Computed values

Within r²SCAN+rVV10, rock-salt AlN co-doped with 4.17 at.% In and 4.17 at.% La (cation basis) (σ = 0, single SQS configuration, Al₄₄In₂La₂N₄₈) (remark: this method missed its lab check) is found to have an energy above the wurtzite phase of 441.1 meV per formula unit.

Within r2SCAN, an O atom (bonded to 3 Ga; 3.80 Å from the defect) at an O vacancy with one H 2.2 Å away (charge -1; as H on metal; the missing O was bonded to 3 Ga; the metals nearest to the vacant site are Ga at 1.5 Å, Ga at 1.6 Å, Ga at 2.2 Å, In at 3.2 Å and Ga at 3.4 Å) in non-crystalline In-Ga oxide of metal composition In:Ga = 1:5 (remark: such values missed their lab check; a learned potential made the glass; metals trap two of the electrons, and in HSE06 such forms are almost never as stable as charge +1) is found to have a ¹⁷O quadrupole coupling constant (C_Q) of -5.38 MHz and a quadrupolar asymmetry of 0.89.

SiH₂CH₃ on nickel-terminated δ-Ni₂Si(100) (axes b < a < c) with a pre-existing CH₂CHCH₂ coverage of 2.9 per nm² (1.05 nm² surface supercell) was studied in RPBE//rev-vdW-DF2 (remark: the same calculation in rev-vdW-DF2 missed its lab check on clean surfaces; the layer rearranges into a higher form than its reference, and a lower one may exist), where its E_f [CH₄(g)/SiH₄(g)/H₂(g) reference] equals 0.21 eV and its change in adsorption energy relative to the clean surface (positive = weaker binding) equals 1.15 eV.

Within r²SCAN on r²SCAN+rVV10 geometries, the reaction Ca-O + NH3 → Ca-NH2 + H-O of one molecule with one Ca-O bond in amorphous-phase CaMgSi₂O₆ (mean of representative bonds, n = 3) (remark: barely checked against measurements; a learned potential made the glass; probably about 0.2 eV too low, to judge by coupled cluster on molecules; the search is unsure in glasses with a metal; many such bonds gave no path; at some sites the attacked bond doesn't fully break; at some sites it includes a lasting rearrangement of the glass; at some sites a higher saddle may lie on the way) is found to have a transition state energy E_TS (referenced to the free gas and pristine glass) of 2.11 eV.

Within HSE06, an O atom (bonded to 3 Ga at 1.86 to 1.96 Å; 3.0 Å from the defect's centre; 3.1 Å into the β-Ga2O3 from the interface) at an O vacancy (charge 0; 3.1 Å into the β-Ga2O3 from the interface) in a stack of a-Al₂O₃/β-Ga₂O₃(-201) (remark: one small model of the interface; the glass has partly ordered) is found to have a ground-state O partial charge from intrinsic atomic orbitals of -0.76 e.

solid Y(C13H28N3)(C5H5)2 (C13H28N3 has SMILES CC(C)N=C([N-]C(C)C)N(C(C)C)C(C)C) (molecular crystal, space group P21/c, 4 formula units per primitive cell) was studied in rev-vdW-DF2, where its mean Y-N bond length equals 2.330 Å, its mean Y-C bond length equals 2.662 Å, its smallest intermolecular C–H separation equals 2.64 Å, its shortest intermolecular H···H distance equals 2.19 Å and its shortest intermolecular C···C distance equals 3.59 Å.

(CH₃)₃CNH₂ on the dmpd-covered Ru(0001) surface (1.3 dmpd nm⁻²) (1.59 nm² cell, dmpd: 2,4-dimethylpentadienyl) was studied in rev-vdW-DF2 (remark: this method missed its lab check on clean surfaces; the clean surface's cell may differ in width), where its change in adsorption energy relative to the clean surface (positive = weaker binding) equals 0.20 eV.

A Cl atom (bonded to Si, and to Al of the surface) of intact adsorbed SiMe3Cl on bare (1-102) surface of α-Al₂O₃ (areal coverage of 0.82 per square nanometer) was studied in r²SCAN on r²SCAN+rVV10 geometries (remark: at best metastable, as a reacted form is lower), where its initial-state Bader charge of Cl (no core hole) equals -0.80 e, its q_Bader(Cl) with the core hole (hole charge included) equals -0.04 e and its ΔN_Bader of the adsorbate (core-hole state minus ground state, overestimates charge transfer) equals 0.10.

Within r²SCAN ΔSCF on r²SCAN+rVV10 geometries, a Cl atom (bonded to Ti of the surface; one of 3 alike) of reacted InCl3 (split into In (on Si) and 3 × Cl (on Ti)) on clean (001)-oriented C54 TiSi₂ surface (areal coverage of 0.64 per square nanometer) (remark: its lab check passed, but had no case like this; the thin slab distorts; the surface is metastable, as it has a lower form; other products may be lower) is found to have a Cl 2p3/2 binding energy (referenced to the Fermi level, calibrated to one measured line) of 198.33 eV.

Within rev-vdW-DF2, solid Fe(C6H6NO2)3 (C6H6NO2 has SMILES CC(=O)C(C#N)=C(C)[O-]) (8 formula units per primitive cell of the P21/c molecular crystal) (remark: this method missed its lab check on differences between like compounds; this functional's sublimation energies depend on the pseudopotentials) is found to have a ΔE_sub (static, no vibrations) of 180.8 kJ/mol, a Δ_subH at 298 K (approximated by static Δ_subE − 2RT) of 175.9 kJ/mol, a rigid-molecule static sublimation energy (in-crystal molecular geometry) of 191.8 kJ/mol and a negative of the monomer deformation energy in the crystal (−E_def) of -11.0 kJ/mol.

the decomposition of Al(CH3)2(Cp)* into Al(CH₃)₂* and (Cp)* on Al/Ru-terminated RuAl(110) was studied in optB88-vdW//rev-vdW-DF2 (remark: this method puts whole depositions too far uphill; an adsorbate's ring lies on the surface, and has nearly left its metal), where its reaction energy E_rxn, non-interacting separate adsorbates equals -0.19 eV.

diffusion of the O vacancy along the (100) twin boundary in monoclinic ZrO2 (charge 0) was studied in HSE06 (remark: the same calculation in r2SCAN missed its lab check; not relaxed in its magnetic state), where its defect segregation energy with respect to bulk ZrO₂ (negative = bound) equals 0.03 eV.

Within PBEsol, the band of the C-H stretch of CH3 bonded to N (the highest in wavenumber of 3 such; one mode per cell) at the reacting site after the step O-H* + Hf(NMe2)4 → O-Hf(NMe2)3* + HNMe2 on (10-10) surface of AlN with one OH group bonded to each outermost aluminum and one hydrogen atom to each outermost nitrogen (0.9 nm² supercell) (remark: not checked against measurements; the product may have lower forms) is found to have an I_IR per cell (E ⊥ surface) of 0.5 km/mol.

A complex of an In vacancy and N replacing O in ZnGaInO₄ (No. 10) (Ga and Zn ordered in rows, charge -1, spin 1/2, on the In site with 6 O at a mean 2.19 Å and the O site with 1 Ga and 3 In at a mean 2.15 Å, about C1 symmetry, nucleus: In with 5 O at 2.10 to 2.27 Å and 1 N at 2.23 Å, 2.23 Å from the atom with the most spin) was studied in HSE06 (remark: this charge is never the stable one; the isotropic part lacks core polarization), where its A_iso(¹¹⁵In) equals -126 MHz and its anisotropic ¹¹⁵In hyperfine interaction constant b (A∥ = a + 2b) equals 3.51 MHz.

N on O's site near the interface of amorphous HfO2 on amorphous In3GaZn2O8 (0.5 Å into the amorphous HfO2 from interface 1, at a site bonded to 2 Hf + 1 In + 1 Zn) was studied in HSE06 (remark: one site in one model; shallow levels aren't counted; includes a wider rearrangement of the stack; a more oxidized form may be more stable), where its stable charge state at the VBM of amorphous In₃GaZn₂O₈ equals 5 e and its charge state of lowest formation energy at the conduction band minimum of amorphous In₃GaZn₂O₈ equals -1 e.

Within optB86b-vdW, parallel CdI₂-type CaBr₂ bilayer, AbC BcA stacking (sites lettered from the bottom, anions in capitals) (stacking notation starts at the bottom, capitals mark anions) (remark: not checked against measurements; sensitive to the choice of valence shells) is found to have an E_rel (reference: AbC AbC stacking) of -0.69 meV per unit cell and a perpendicular distance between facing atomic planes of neighbouring layers of 3.143 Å.

A neutral B atom on Al's site in H-covered 2×2 AlN(0001) with adsorbed N adatoms (surface cell area 1.00 nm²) was studied in RPBE//r²SCAN+rVV10 (remark: r2SCAN+rVV10 missed its lab check; includes a rearrangement of the surface; the dopant has lost some of that site's bonds), where its segregation energy from the fifth atomic layer to a top-layer site that bears an adatom (negative if favourable) equals 0.07 eV and its total-energy difference E_3 − E_5 for segregation from the fifth to the third atomic layer equals -0.61 eV.

The ligand transfer O* + TaF5 → O-TaF4* + F*, which hands F to a top Si atom (originally bonded to 4 O) on a-SiO₂ carrying 1.4 free OH nm⁻² (surface unit cell of 1.45 nm²) was studied in transition-state theory on ωB97M-V//r²SCAN+rVV10 (remark: not checked against measurements; a higher saddle may lie on the way; a lower path may exist; one patch of a glass that a learned potential made; the barrier may be largely the molecule's release from another site; the site is in a strained three-membered ring; the surface is metastable, as it has a lower form), where its log10 of the gas-surface reaction rate per open site in s⁻¹ at 1 Torr and 350 °C, gas phase as the initial state equals 1.0, its log10(k/s⁻¹) from the adsorbed state at 150 °C equals -1.5, its log10(k/s⁻¹) from the adsorbed state at 250 °C equals 1.0 and its log10(k/s⁻¹) from the adsorbed state at 350 °C equals 2.8.

Within collision theory for hard spheres 5 Å across, gas-phase HBr activation by Ru(CO)₄ through oxidative addition to yield RuHBr(CO)₄ (remark: not checked against measurements; no saddle was found, and the real rate may be far lower; may be far slower at low pressure) is found to have an upper-bound log₁₀[k_∞(100 °C)/(cm³ molec⁻¹ s⁻¹)] of -9.5, an upper-bound log₁₀[k_∞(200 °C)/(cm³ molec⁻¹ s⁻¹)] of -9.5, an upper-bound log₁₀[k_∞(300 °C)/(cm³ molec⁻¹ s⁻¹)] of -9.4 and an upper-bound log₁₀[k_∞(400 °C)/(cm³ molec⁻¹ s⁻¹)] of -9.4.

Within r2SCAN, a Ga atom (bonded to 4 O; 3.57 Å from the defect) at interstitial H (charge +1; as a hydroxyl; nearest metals Ga at 2.3 Å, In at 2.8 Å, Ga at 3.0 Å, Zn at 3.1 Å and Ga at 3.2 Å) in amorphous phase of In-Ga-Zn-O with 1:4:1 cation stoichiometry (remark: not checked against measurements; a learned potential made the glass; includes a lasting rearrangement of the glass; without the cell's charged background, about 0.2 eV higher per unit of positive charge; with the core hole its sign may differ) is found to have a Ga 1s XPS binding energy shift (initial-state approximation) referenced to the mean of all Ga sites in the defect-free film of -0.18 eV and an initial-state contribution to the Ga 1s binding energy shift, referenced to the same atom with no defect present of 0.02 eV.

Within HISS, H interstitial in amorphous In-Sc-O (In:Sc = 5:1) (remark: a learned potential made the glass; not checked against measurements; leaves out levels buried in the valence band; some of its traps are shallow in r2SCAN, and may ionise in a larger cell) is found to have a σ over sites of the occupied KS defect-level energy (q = -1, OH beside two trapped electrons) of 0.34 eV.

A Ga atom (bonded to 4 O at 1.84 to 1.90 Å) (the higher in coupling of 2 such) in amorphous In-Ga oxide (In:Ga = 1:2) (defect-free, quenched sample 4) was studied in r²SCAN with semicore states (remark: such values missed their lab check; a learned potential made the glass), where its C_Q(⁷¹Ga) equals 18.9 MHz.

Sb replacing P in zincblende AlP (No. 216) (zero net charge) was studied in PBEsol (partly with r²SCAN force constants) + T-matrix (remark: not checked against measurements), where its frequency of the lowest phonon-scattering resonance, sharp or broad, determined from scattering phase shifts equals 2.3 THz.

Within PBE0-D3(BJ)//ωB97X-D3(BJ), the reaction ScCl₂(NiPr₂)(g) + e⁻ → ScCl(NiPr₂)(g) + Cl⁻(g) (remark: not checked against measurements) is found to have a thermochemical reaction threshold ΔE(0 K) of 1.80 eV.